amorphous C$_{0.58}$Si$_{0.42}$ (mass density 2.795 g cm⁻³); r2SCAN with HSE06's shift (remark: a learned potential made the glass; this method failed a lab check: refractive index); refractive index at 633 nm 2.944
amorphous Ge$_5$Se$_{54}$Te$_{41}$; r2SCAN+rVV10 (remark: a learned potential made the glass); density 4.996 g/cm³; Young's modulus 17.4 GPa; mean coordination 2.21; mean bond length 2.564 Å; formation energy 0.0578 eV/atom
amorphous Ge12Si6Se61S21; DFT (r2SCAN) (remark: a learned potential made the glass); static dielectric constant 6.59
amorphous Nb$_{0.63}$Ta$_{0.37}$O$_{2.5}$; r2SCAN with HSE06's shift (remark: a learned potential made the glass); calculated Tauc gap 4.20 eV
amorphous Zn$_{0.42}$Ga$_{0.25}$Sn$_{0.21}$Si$_{0.12}$O$_{1.455}$; r2SCAN+rVV10 (remark: a learned potential made the glass); density 5.249 g/cm³; Young's modulus 91.5 GPa; mean coordination of the cations 4.62; mean bond length 1.945 Å; formation energy -1.92 eV/atom
amorphous Nb$_{0.87}$Zr$_{0.13}$O$_{2.435}$; r2SCAN+rVV10 (remark: a learned potential made the glass); mean coordination of the cations 5.66; mean bond length 1.974 Å; formation energy -2.93 eV/atom
amorphous As$_{29}$Se$_{31}$Si$_{40}$; DFT (r2SCAN) (remark: a learned potential made the glass); static dielectric constant 9.50
amorphous B$_{14}$Fe$_{67}$Ta$_{19}$; DFT (r2SCAN) (remark: a learned potential made the glass); density 10.08 g/cm³; mean coordination 12.4; mean bond length 2.587 Å; formation energy 0.0538 eV/atom
amorphous Si40Al36Ta24 oxide; a learned potential; density 3.672 g/cm³; number density 68.11 atoms/nm³; mean coordination of the cations 4.358
amorphous As$_{13}$Ge$_{22}$S$_{10}$Se$_{55}$; r2SCAN with HSE06's shift (remark: a learned potential made the glass); refractive index at 1550 nm 2.488
amorphous Hf$_{0.64}$Mg$_{0.19}$Nb$_{0.1}$Al$_{0.07}$O$_{1.825}$; DFT (r2SCAN) (remark: a learned potential made the glass); static dielectric constant 18.8
amorphous Al$_{0.53}$Nb$_{0.36}$Si$_{0.11}$O$_{1.915}$; r2SCAN with HSE06's shift (remark: a learned potential made the glass); calculated Tauc gap 4.31 eV; refractive index at 633 nm 1.900
amorphous As$_{14}$Ge$_{14}$Se$_{58}$Te$_{14}$; r2SCAN+rVV10 (remark: a learned potential made the glass); density 4.494 g/cm³; Young's modulus 14.9 GPa; mean coordination 2.44; mean bond length 2.444 Å; formation energy -0.0793 eV/atom
amorphous Sb27Si19Se54; DFT (r2SCAN) (remark: a learned potential made the glass); static dielectric constant 14.6
amorphous Ga$_{15}$Ge$_7$Si$_9$Te$_{69}$; r2SCAN+D3 (remark: a learned potential made the glass); formation energy -0.0713 eV/atom
amorphous Sn15Te85; r2SCAN+rVV10 (remark: a learned potential made the glass); density 5.958 g/cm³; Young's modulus 22.0 GPa; mean coordination 2.67; mean bond length 2.931 Å; formation energy 0.0302 eV/atom
amorphous Si69Ca31 oxide; r2SCAN with HSE06's shift (remark: a learned potential made the glass); calculated Tauc gap 6.40 eV; refractive index at 633 nm 1.555
amorphous Ti$_{0.8}$Sr$_{0.13}$Ta$_{0.07}$O$_{1.905}$; r2SCAN with HSE06's shift (remark: a learned potential made the glass); calculated Tauc gap 4.21 eV; refractive index at 633 nm 2.308
amorphous Si$_{15}$Ta$_{28}$Zr$_{57}$; DFT (r2SCAN) (remark: a learned potential made the glass); density 8.670 g/cm³; mean coordination 12.2; mean bond length 3.082 Å; formation energy -0.132 eV/atom
amorphous B$_{34}$Co$_{25}$Ni$_{41}$; DFT (r2SCAN) (remark: a learned potential made the glass); density 7.909 g/cm³; mean coordination 11.7; mean bond length 2.317 Å; formation energy -0.0892 eV/atom
amorphous Nb$_{0.21}$Te$_{0.79}$O$_{2.105}$; r2SCAN+rVV10 (remark: a learned potential made the glass); density 5.355 g/cm³; Young's modulus 51.8 GPa; mean coordination of the cations 4.42; mean bond length 1.967 Å; formation energy -1.51 eV/atom
amorphous Hf60Lu28Y12 oxide; DFT (r2SCAN) (remark: a learned potential made the glass); static dielectric constant 18.4
amorphous LaO$_x$N$_y$ (O:N = 77:23); r2SCAN+rVV10 (remark: a learned potential made the glass); density 6.081 g/cm³; Young's modulus 70.7 GPa; mean coordination of the cations 5.74; mean bond length 2.451 Å; formation energy -3.06 eV/atom
amorphous Zn$_{0.6}$In$_{0.3}$W$_{0.1}$O$_{1.35}$; DFT (r2SCAN) (remark: a learned potential made the glass); static dielectric constant 16.1